{"compound": "(2×1)-reconstructed Si(100) surface with each dimer atom capped by one F", "system": "surface Si atom (bonded to F and 3 Si; 1.5 Å below the surface's top heavy atom; one of 8 alike)", "method": "PBEsol ΔSCF on r2SCAN+rVV10 geometries", "Si 2p3/2 photoelectron peak position on a vacuum-referenced binding-energy scale calibrated with one experimental line [eV]": 106.62, "Si 2p3/2 BE shift from the substrate signal [eV]": 0.99}
{"compound": "dried a-SiO2 with strained, exposed Si atoms and 1.4 free OH groups per nm²", "system": "surface Si atom (bonded to 4 O, and to O of the adsorbate; 1.5 Å below the adsorbate-free surface's top heavy atom) beside intact adsorbed CF3COOH, surface concentration Γ = 0.69 nm⁻²", "method": "r2SCAN ΔSCF on r2SCAN+rVV10 geometries", "remark": "its lab check passed, but had no case like this; one small patch, and a learned potential made the glass; the surface is metastable, as it has a lower form; at best metastable, as a reacted form is lower", "Si 2p3/2 core-electron binding energy (CEBE) from the adsorbate-free substrate's vacuum level on a scale anchored to one measured line [eV]": 109.49, "Si 2p3/2 BE shift from the substrate signal [eV]": 0.68, "Si 2p3/2 BE shift from the substrate line (initial-state part only) [eV]": 0.87, "screening component of the substrate-referenced silicon 2p3/2 binding-energy shift [eV]": -0.19}